RuNiGe2 in P2_1, at 12 GPa
functional: r²SCAN
electronic DOS g(EF): 0.128 states/eV per atom

GaAlSb2 in P3m1
functional: PBEsol
ρ: 4.902 g/cc
average nearest-neighbour interatomic distance: 2.652 Å
lattice constant a: 4.324 Å
lattice constant c: 7.118 Å
smallest separation between any gallium atom and another atom: 2.651 Å

CaCo9Zn2 in R-3m
functional: PBE
volume: 13.1 Å³/atom

LiAsF6 in R-3, +0.8% biaxial strain in the (0001) plane
functional: r²SCAN
remark: doubtful: two programs disagree under PBEsol
volume: 11.4 Å³/atom

YGaAl2O6 in R3
functional: MACE-MPA-0 (machine-learned potential)
volume: 10.3 Å³/atom

Co8Ge5Si3 in R3
functional: PBE
volume: 11.8 Å³/atom

beta-quartz SiO2
functional: GW (G₀W₀@PBE)
calculated E_gap: 8.65 eV
observed: SiO2 (phase not stated): band gap = 9.0 eV (300 K)

MnAs2O6 in P-31m
functional: PBE+U
maximum local spin moment: 4.556 Bohr magnetons

wurtzite ZnO in P6_3mc
functional: LDA
lattice constant a: 3.198 Å
lattice constant c: 5.167 Å
ρ: 5.907 g/cc
average nearest-neighbour interatomic distance: 1.950 Å
observed: a = 3.25, c = 5.204 Å (bulk), density = 5.66 g/cm³ (zincite, 293 K)

Ca3ZnO4 in Pm-3m
functional: PBEsol
remark: doubtful: it includes the strain energy of another functional's geometry
total-energy difference E − E_Imm2: -43.42 meV per atom

InCuS in Cmme
functional: LDA
average DOS within approximately ±0.4 eV of the Fermi level: 0.240 states/eV per atom

PdNi in R-3m
functional: TPSS
net spin moment: 0.54 μB/atom

Sr2ZrRuO6 in Amm2, at 2 GPa
functional: PBEsol
net spin moment: 0.08 μB/atom

B2 MgSc in Pm-3m
functional: PBEsol
average DOS within approximately ±0.2 eV of the Fermi level: 1.231 states/eV per atom
Fermi-surface average of vF: 3.183 10⁵ m/s

TaNbC2 in Pmm2
functional: LAK
average DOS within approximately ±0.2 eV of the Fermi level: 0.788 states/eV per atom

In2GeSiO7 in Cm, +1.5% uniaxial strain along [100], other dimensions held
functional: PBEsol
average nearest-neighbour interatomic distance: 1.768 Å
smallest first-neighbour distance of oxygen: 1.619 Å
maximum first-shell O–neighbour separation r_max: 1.762 Å